We ran r2SCAN on a (100) film of MgLaIrGe$_2$ (slab thickness of about 12 Å) and found that its calculated bandgap energy is 0.0 eV.

When a (110) film of Ta$_5$Nb$_4$Pt (thickness ≈ 9 Å, indexed as {110} in the underlying cubic cell, V substituted for the outermost Nb) is calculated with HSE06, the calculated bandgap energy is 0.0 eV.

We ran LDA on a sheet of Cu2CrS4 (P-42m) (3 layers) and found that its calculated bandgap energy is 0.3 eV.

We ran HSE06 on the (10$\bar{1}$0) facet of Mg$_3$RuRh$_2$Sn$_3$ (P$\bar{6}$2m, no. 189) (13.0 Å thick film) and found that its calculated bandgap energy is 0.0 eV.

When V$_2$ZnN (R$\bar{3}$m, no. 166) is calculated with r2SCAN, the calculated bandgap energy is 0.0 eV.

We ran HISS on CsCrSe$_2$ (R$\bar{3}$m, no. 166) and found that its calculated bandgap energy is 1.9 eV.

We ran PBEsol+DMFT on the (010) surface of MgRuGa2 (P21/c) (7.4 Å film) and found that its calculated bandgap energy is 0.0 eV.

We ran HSE06 on the (110) facet of ordered Hf$_{0.8}$Zr$_{0.2}$C (I4/m, no. 87) (10.3 Å thick film) and found that its calculated bandgap energy is 0.0 eV.

When the (110) surface of Y2ScAg (P4/mmm) (9.9 Å film) is calculated with HISS, the calculated bandgap energy is 0.0 eV.

We ran HSE06 on the (010) surface of MnB4 (Pnnm) (13.3 Å film) and found that its calculated bandgap energy is 0.0 eV.

We ran HSE06 on the (001) facet of clinopyroxene SrCoGe$_2$O$_6$ (10.5 Å thick film) and found that its calculated bandgap energy is 3.7 eV.

When a (100) film of CuAsSe$_2$ (around 8 Å in thickness, indices relative to the ordered structure's axes, outermost As exchanged for P) is calculated with HISS, the calculated bandgap energy is 1.1 eV.

We ran r²SCAN+SOC on NbW4Mo (P3m1) and found that its calculated bandgap energy is 0.0 eV.

We ran evGW0@r²SCAN on the (001) facet of thallium(I) chloride (Fm$\bar{3}$m, no. 225) (12.7 Å thick film) and found that its calculated bandgap energy is 5.4 eV. As measured, bulk TlCl (CsCl structure, Pm-3m) has a band gap of 3.25 eV (4.2 K, indirect, X6+ to R6-).

We ran PBEsol+DMFT on the (110) facet of WMoGe$_2$Si$_2$ (P4/mmm, no. 123) (4.6 Å thick film) and found that its calculated bandgap energy is 0.0 eV.

We ran PBE0@PBE on a sheet of ordered AgBr$_{0.5}$I$_{0.5}$ (P6$_3$mc, no. 186) (3-layer) and found that its calculated bandgap energy is 2.7 eV.